* β-Si3N4(0001) with 6.0 NH2 and 6.0 NH per nm², band of the Si-N stretch of NH2 bonded to Si (mixed with the motion of the slab's own bonds; 2 modes per cell) at the reacting site after the step N-H* + Ru(EtCp)(dmpd) → N-Ru(EtCp)* + Hdmpd (dmpd = 2,4-dimethylpentadienyl), 1.5 nm² cell: DFT-PBEsol (remark: not checked against measurements; the product may have lower forms) I_IR per cell (E ⊥ surface) 13 km/mol
* Fe_Ga defect near the interface of Si3N4 with the polar faces of GaN, 3.2 Å into the GaN from interface 1, the Ga face, (0001), of GaN against Si3N4: HISS (remark: one site in one model; shallow levels aren't counted) stable charge state at the VBM of GaN 0.00 e, stable charge state for the Fermi level at the GaN conduction band minimum -1 e
* cubic InP (F-43m), C replacing P paired with a P antisite on the In site (C_P–P_In), charge -1, C3v symmetry, local vibrational mode: the 5th highest of 6, in a phonon gap: DFT-r2SCAN fractional contribution to the mode's kinetic energy from the 2nd largest contributor of 3 indium atoms 2.34 Å from the defect's carbon 0.04, fraction of the mode's kinetic energy on an In atom 2.34 Å from the defect's C (3rd largest fraction among 3 such atoms) 0.04, mode kinetic energy fraction on the top contributor of 3 nearby In atoms 0.02, fraction of the mode's kinetic energy on a nearby In atom (2nd largest contribution among 3 such atoms) 0.02, normalised kinetic energy distribution (KED) weight of the In atom contributing 3rd most to the mode out of 3 nearby 0.02, angular deviation from ⟨111⟩ of the motion of the phosphorus atom in the defect 1 degrees
* monoclinic Hf0.5Zr0.5O2 of space group P21/c doped with Y at a 6.25% cation-site fraction and H at a 3.12% anion-site fraction, stress-free, one quasi-random Hf15Zr15Y2O62H2 cell: DFT-PBEsol (remark: not checked against measurements) direction-averaged optical permittivity 5.08
* one additional Cl atom incorporated in an amorphous TiN matrix, mean over cells: DFT-r2SCAN (remark: not checked against measurements; the glass itself settled at a site, which makes this unsure; a most stable site has a host atom moved to another place, and a lower one may have been missed; one hop may have a higher saddle; an unconverged hop may be higher; a site's energy may be too low, if the glass itself settled; the chain of hops may not join up in DFT; a learned potential made the glass) quantum zero-point correction to the diffusion activation energy 0.00 eV
* the gas-phase protolysis Nb(OH)F4 + H2O → Nb(OH)2F3 + HF: ωB97X-D3(BJ) reaction entropy ΔS_r (298 K, 1 bar) -5.6 J/(mol K), zero-point energy correction to the reaction enthalpy -3.3 kJ mol⁻¹
* the reaction Ir(EtCp)(cod)* + O* → Ir(cyclo[C(CHCH3)CHCHCHCH])(cod)* + OH* on Ir(211) precovered with 7.7 O per nm², 1.82 nm² cell, cod: 1,5-cyclooctadiene: harmonic transition-state theory on RPBE//rev-vdW-DF2 (remark: may be too fast, as any rise to the separated fragments isn't counted) log10(k_f/s⁻¹) at 200 °C, per site at unit coverages 9.0, log10(k_f/s⁻¹) at 300 °C, per site at unit coverages 9.8, log10(k_f/s⁻¹) at 400 °C, per site at unit coverages 10.3
* HO2⁻-mediated Ge–H bond oxidation of the SiGe model cluster GeH(SiH3)2–H in aqueous solution, 3 further explicit waters, etchant at 1 mol/L, one-step oxidation: r2SCAN-D4/SMD//B3LYP-D4 (remark: this method missed its lab check; ωB97M-V's barriers for Ge and SiGe are far above those from measured etch rates) Gibbs free energy barrier at 25 °C (largest rise from the reactants or any preceding minimum) 78.5 kJ mol⁻¹, common logarithm of the transition-state theory (TST) rate per bond per second in 1 molar etchant at 25 °C -1.0
* α-Al2O3 (R-3c), C replacing Al paired with Mg replacing Al (C_Al–Mg_Al), charge +2, spin 1, about C1 symmetry, nucleus: O with 3 Al at 1.79 to 1.87 Å, 2.55 Å from the atom with the most spin: DFT-HSE06 isotropic part of the ¹⁷O hyperfine tensor -7.25 MHz, uniaxial hyperfine constant b of the oxygen-17 nucleus (A∥ = a + 2b) -4.29 MHz, ¹⁷O C_Q 3.71 MHz, asymmetry parameter of the electric-field-gradient (EFG) tensor 0.27, Voronoi spin population of the atom 0.057 electrons, atomic s spin population ρ_s (PAW sphere) 0.002 electrons
* one zirconium atom incorporated on the silicon sublattice of NiSi at 4.9 Å below the Ni/Si-terminated (111) face, axes b < a < c: rev-vdW-DF2 (remark: this method missed its lab check on pure metals) energy to replace one silicon atom with zirconium using the elemental solids as reservoirs 0.63 eV
* adsorbed zinc cluster of 6 atoms on single-layer MoSe2, unreacted with the surface: DFT-PBEsol (remark: the same calculation in r2SCAN+rVV10 missed its lab check; a larger cell may hold a lower, longer shape) E(heaped or upright) − E(flat-lying) 0.27 eV
* Nb on W's site beside F on S's site in free-standing monolayer 2H-WS2: dielectric-dependent range-separated hybrid r2SCAN (remark: a charge is only barely stable) stable charge state at midgap Fermi level 0.00 e, most positive stable charge state 1 e, stable charge state, min. -1 e
* cubic ZrC (Fm-3m), Sn at an interstitial site (Sn_i): optB86b-vdW on r2SCAN geometries (remark: not checked against measurements; it pushes an atom of C off its site) heat of solution of Sn from bulk tin 8.43 eV
* the aqueous equilibrium [Ti(H2O)6]³⁺ + H2PO4⁻ ⇌ [Ti(H2PO4)(H2O)5]²⁺ + H2O, ligand, in any protonation state: phosphate: ωB97M-V/C-PCM//B3LYP-D4 with no outer waters (remark: the same calculation in ωB97M-V/SMD missed its lab check) log₁₀ K_bind (25 °C) 15.6
* amorphous phase of In-Ga-Zn-O with 2:3:1 cation stoichiometry, O atom (bonded to 1 In and 2 Ga; 3.07 Å from the defect) at an O vacancy (charge +2; the missing O was bonded to 3 In; nearest metals In at 2.2 Å, In at 2.4 Å, In at 2.7 Å, Ga at 2.8 Å and Zn at 3.3 Å): LAK on r2SCAN geometries (remark: such values missed their lab check; a learned potential made the glass) ¹⁷O quadrupole coupling constant (C_Q) 5.88 MHz
* MoI4 + SiH3N(CH3)2 → Mo(N(CH3)2)I3 + SiH3I (ligand exchange, gas phase): PW6B95-D3(BJ)//ωB97X-D3(BJ) (remark: not checked against measurements) enthalpy of reaction at 298 K -3.6 kJ mol⁻¹